Simulation summary

According to optB88-vdW//rev-vdW-DF2, the reaction Al(CH3)2* + CuCl* → Al(CH3)2Cl* + Cu* on Al-terminated θ-CuAl2(001) (remark: this method puts whole depositions too far uphill; the surface itself rearranges) has an energy change of the surface reaction, each species adsorbed on its own of -0.44 eV.
At the RPBE//rev-vdW-DF2 level, the loss of one H atom from adsorbed CH3C(C)O to the Mo(110) surface, leaving CH2C(C)O* and H* (remark: not checked against measurements) shows an energy change of the surface reaction, each species adsorbed on its own of -0.05 eV.
At the ωB97M-V//r2SCAN+rVV10 level, the reaction O-H* + Hf(NMe2)4 → O-Hf(NMe2)3* + HNMe2 (Hf(NMe2)4 = tetrakis(dimethylamido)hafnium) at a full inhibitor layer of tris(dimethylamino)(methyl)silane (bound by SiMe(NMe2)3 + H* → SiC5H15N2* + C2H7N; 1.4 per nm²), less one molecule per cell, on a-SiO2 (4.1 OH/nm²) (cell footprint 1.45 nm²) (remark: not checked against measurements; one patch of a glass that a learned potential made; other bonds change too; the slab has a lower form) shows a reaction energy from the separated reactants to the adsorbed products of -3.28 eV and a ΔE_r for non-interacting reactants going to non-interacting products of -2.37 eV.
According to optB88-vdW//r2SCAN+rVV10, the reaction Ru(EtCp)2 → C14H17Ru* + H* (by C-H scission, on the surface's metal atoms; Ru(EtCp)2 = bis(ethylcyclopentadienyl)ruthenium) at a full inhibitor layer of 3-hexyne (bound by hexyne → C6H9* + ½ H2; 2.8 per nm²), less one molecule per cell, on bare TiN(100) (1.78 nm² cell) (remark: not checked against measurements) has a reaction energy from the separated reactants to the adsorbed products of -0.07 eV.
According to RPBE//rev-vdW-DF2, the reaction NH3* + Cl* → NH2* + HCl* on the Rh(111) surface (remark: not checked against measurements) has an energy change of the surface reaction, each species adsorbed on its own of 1.58 eV.
At the RPBE//rev-vdW-DF2 level, the reaction Ir(MeCp)(chd)* → Ir(chd)* + (MeCp)* on Ir(211) (chd: 1,3-cyclohexadiene) (remark: this method puts whole depositions too far uphill) shows an energy change of the surface reaction, each species adsorbed on its own of -1.57 eV.
According to RPBE//rev-vdW-DF2, the reaction ZrCl4* + SiH3* → ZrCl3* + SiH3Cl* on Si-terminated ZrSi2(021) (axes c < a < b) (remark: this method puts whole depositions too far uphill) has an energy change of the surface reaction, each species adsorbed on its own of 0.52 eV.
According to optB88-vdW//rev-vdW-DF2, the reaction Ni(iPr-dad)* + O* → Ni(CH3CH(CH3)NCHCHNC(CH3)CH3)* + OH* on Ni(111) (iPr-dad: 1,4-diisopropyl-1,4-diazabutadiene) (remark: this method puts whole depositions too far uphill) has an energy change of the surface reaction, each species adsorbed on its own of 0.25 eV.
According to RPBE//rev-vdW-DF2, CH3C(CH)CH* → CH3C(C)CH* + H* on Al/Sc-terminated Al3Sc(111) (remark: not checked against measurements) has an energy change of the surface reaction, each species adsorbed on its own of 0.58 eV.
At the optB88-vdW//rev-vdW-DF2 level, the reaction SiBrCl* → SiCl* + Br* on Si/Ti-terminated C54-TiSi2(131) (axes a < b < c) (remark: not checked against measurements) shows an energy change of the surface reaction, each species adsorbed on its own of -0.20 eV.
At the rev-vdW-DF2//r2SCAN+rVV10 level, the reaction SiHCl(g) → SiHCl* (addition to dangling bonds; the Si atom bridges the two sites) at two neighbouring atoms of a step's edge (bare Si and bare Si) on otherwise hydrogen-covered silicon (001)-(2×1) surface with SB steps in the nonrebonded configuration (cell cross-section 4.73 nm² parallel to the surface) (remark: not checked against measurements) shows an E(product) − E(separated reactants) of -3.41 eV.
According to r2SCAN+rVV10//rev-vdW-DF2, the reaction CHNH2* → CNH2* + H* on Ru/Si-terminated CsCl-type RuSi(110) (remark: not checked against measurements) has an energy change of the surface reaction, each species adsorbed on its own of -0.01 eV.